Computed values

[r2SCAN+rVV10] AlPt2Li (Fm-3m), (110) surface plane: specific surface energy = 1.7 J/m^2
[DFT (PBE)] PtBaSi3 (I4mm), (103) surface plane: specific surface energy = 0.8 J/m^2
[r2SCAN+rVV10] GaHf2 (I4/mcm), (101) surface plane: specific surface energy = 2.2 J/m^2
[r2SCAN+rVV10] AuReHf2 (Fm-3m), (110) surface plane: specific surface energy = 2.2 J/m^2
[r2SCAN meta-GGA] Au2Th2Ba (I4/mmm), (105) surface plane: specific surface energy = 0.9 J/m^2
[DFT (PBE)] Rh5Nb (P-62m), (0001) surface plane: specific surface energy = 2.1 J/m^2
[r2SCAN meta-GGA] Co2LaB2C (I4/mmm), (001) surface plane: specific surface energy = 1.7 J/m^2
[r2SCAN meta-GGA] wolframite-type TaGaO4, (11-1) surface plane: specific surface energy = 1.0 J/m^2
[r2SCAN meta-GGA] Zr2Hf (C2/m), (001) surface plane: specific surface energy = 1.8 J/m^2
[DFT (PBE)] CdPtBa (Pnma), (001) surface plane: specific surface energy = 0.6 J/m^2
[r2SCAN+rVV10] Pt4LaCs (P3m1), (0001) surface plane: specific surface energy = 0.1 J/m^2
[r2SCAN+rVV10] KFeC3N3 (Fm-3m), (111) surface plane, non-spin-polarized: specific surface energy = 1.2 J/m^2
[r2SCAN+rVV10] CuYCaCl6 (P312), (0001) surface plane: specific surface energy = 0.1 J/m^2
[DFT (PBE)] NiTh (Pnma), (101) surface plane, non-spin-polarized: specific surface energy = 1.1 J/m^2
[r2SCAN meta-GGA] hP16-WB3, (10-11) surface plane: specific surface energy = 3.0 J/m^2
[r2SCAN meta-GGA] La2NSe (R-3m), (10-17) surface plane: specific surface energy = 0.8 J/m^2
[r2SCAN+rVV10] CuAl2-type Mo2B, (001) surface plane: specific surface energy = 3.4 J/m^2
[r2SCAN meta-GGA] B2 NiGa (Pm-3m), (110) surface, no spin: specific surface energy = 1.2 J/m^2
[r2SCAN+rVV10] Ni2LaSi2 (I4/mmm), (001) surface plane, non-spin-polarized: specific surface energy = 1.7 J/m^2
[r2SCAN meta-GGA] Dy2GeMoO8 (I-4m2), (101) surface plane: specific surface energy = 1.0 J/m^2
[r2SCAN meta-GGA] TaON (P213), (210) surface plane (remark: perhaps lowered by a distortion): specific surface energy = 0.7 J/m^2
[r2SCAN+rVV10] MgBa3S3Cl2 (P63/mcm), (10-12) surface plane: specific surface energy = 0.6 J/m^2
[r2SCAN+rVV10] VZrGe (I4/mmm), (001) surface plane: specific surface energy = 2.0 J/m^2
[r2SCAN+rVV10] Hg3Hf5C4 (P-3m1), (0001) surface plane: specific surface energy = 1.0 J/m^2